Calculated properties

Q: What does DFT (r2SCAN) give for HgGeTeO6 [P312]?
A: The volume per atom is 12.4 Å³ per atom.